Computed values

## Al₃Pt₂ (P-3m1, #164), lead at the platinum position, 1 in 18
vdW-DF3-opt1 results
electronic density of states near the Fermi level (within about 0.4 eV): 0.184 states/eV per atom

## inverse Heusler CoGaMn₂, ruthenium at the cobalt position, 1 in 8
N12 results
remark: doubtful
electronic density of states near the Fermi level (within about 0.4 eV): 0.634 states/eV per atom
spin polarization around the Fermi energy: 59.96 %
total spin moment ms of the cell: 15.38 μB
largest atomic spin magnetic moment: 2.474 μB

## β-mercury, neutral hydrogen interstitial, 32-atom cell
hybrid DFT (HSE06) results
remark: doubtful
electronic density of states near the Fermi level (within about 0.4 eV): 0.192 states/eV per atom

## Si₃VW₄ (I4/mcm, #140)
rev-vdW-DF2 results
electronic density of states near the Fermi level (within about 0.4 eV): 0.535 states/eV per atom

## Ru₂VZn (P4/mmm, #123), hafnium at the vanadium position, 12.5% Hf
hybrid DFT (HSE06) results
electronic density of states near the Fermi level (within about 0.4 eV): 0.529 states/eV per atom

## Au₂Ba₆IrPt (R3, #146)
DFT (PBEsol) results
electronic density of states near the Fermi level (within about 0.4 eV): 0.635 states/eV per atom
shear modulus (VRH average): 9.70 GPa
Hill-averaged Young's modulus: 26.08 GPa
elastic modulus C11: 38.53 GPa
elastic modulus C12: 22.03 GPa
elastic modulus C13: 23.25 GPa

## Cu₄HfIr (F-43m, #216), neutral copper-on-iridium antisite, 24-atom cell
hybrid DFT (HSE06) results
electronic density of states near the Fermi level (within about 0.4 eV): 0.426 states/eV per atom

## Y3Ru2Ni (P4/mmm)
vdW-DF2 results
electronic density of states near the Fermi level (within about 0.4 eV): 0.520 states/eV per atom

## Al₂Ca₂Ga (C2/m, #12), neutral gallium-on-aluminum antisite (9-fold site), 30-atom cell
PBEsol+D3 results
electronic density of states near the Fermi level (within about 0.4 eV): 0.478 states/eV per atom

## AsN₂SbTi₄ (P-6m2, #187), oxygen at the nitrogen position, 1 in 8
LDA (VWN) results
electronic density of states near the Fermi level (within about 0.4 eV): 0.519 states/eV per atom

## ordered Zr₀.₇₅Ti₀.₂₅Sb₀.₅As₀.₅ (P3m1, #156)
r2SCAN+SOC results
electronic density of states near the Fermi level (within about 0.4 eV): 0.368 states/eV per atom

## V₃WZr₂ (R-3m, #166), neutral vanadium-on-tungsten antisite, 24-atom cell
hybrid DFT (HSE06) results
electronic density of states near the Fermi level (within about 0.4 eV): 1.230 states/eV per atom

## ordered MgHf₀.₂₅Zr₀.₇₅RhGa (P-43m, #215)
DFT (PBEsol) results
electronic density of states near the Fermi level (within about 0.4 eV): 0.436 states/eV per atom
formation energy referenced to the F-43m phases of MgHfRhGa and MgZrRhGa: -0.447 meV atom⁻¹

## lead dioxide (Pnma, #62), manganese at the lead position, 1 in 8
DFT (r2SCAN) results
electronic density of states near the Fermi level (within about 0.4 eV): 0.119 states/eV per atom
spin polarization around the Fermi energy: 66.70 %
total spin moment ms of the cell: 2.973 μB
largest atomic spin magnetic moment: 2.535 μB

## CGe₁₀Si (Cm, #8), neutral native germanium interstitial, 36-atom cell
r2SCAN+SOC results
remark: doubtful: the average over energy may be far from the value at the Fermi level itself, and can even change the other way
electronic density of states near the Fermi level (within about 0.4 eV): 0.058 states/eV per atom

## AlCr₅V₆ (Immm, #71), iron at the vanadium position (next to 2 Al, 6 Cr and 6 V), 16.7% Fe
mBEEF results
electronic density of states near the Fermi level (within about 0.4 eV): 0.801 states/eV per atom